{"formula": "BaCuZnAl", "sg": "R3m", "xc": "HSE03", "electronic density of states near the Fermi level (within about 0.2 eV) [states/eV per atom]": 0.441, "average v_F [10⁵ m/s]": 5.008}
{"formula": "Ca2Cu2BiAs", "sg": "P-6m2", "xc": "mBEEF", "volume [Å3/atom]": 22.6}
{"formula": "CuLuO2", "sg": "R-3m", "case": "+1% equibiaxial strain in (10-10)", "xc": "HSE06", "volume [Å3/atom]": 14.9}
{"formula": "Be2Si2Bi3Sb", "sg": "C2", "xc": "TM", "formation enthalpy [eV atom⁻¹]": 0.31}